r2SCAN meta-GGA gives a neutral cobalt-on-silicon antisite in Mn2CoSi (manganese cobalt silicide) in I4/mmm (32 atoms/cell) an average nearest-neighbor outward relaxation at the defect site of 0.027 angstrom and a largest atomic shift in the host crystal of 0.061 angstrom.

r2SCAN meta-GGA gives a neutral Sn vacancy (next to 3 Ge and 1 Sn) in Sn3Ge3Si10 in Cm (32-atom cell) an average nearest-neighbor outward relaxation at the defect site of -0.361 angstrom and a largest atomic shift in the host crystal of 0.533 angstrom.

r2SCAN meta-GGA gives a neutral sodium vacancy (site 3 of 3) in Na5H4F in R-3m (30 atoms/cell) an average nearest-neighbor outward relaxation at the defect site of 0.172 angstrom and a largest atomic shift in the host crystal of 0.179 angstrom.

r2SCAN meta-GGA predicts that a neutral iridium vacancy (4-fold site) in intermetallic SrIr2GaSn in P4/nmm (30 atoms/cell) has an average nearest-neighbor outward relaxation at the defect site of -0.179 angstrom and a largest atomic shift in the host crystal of 0.199 angstrom.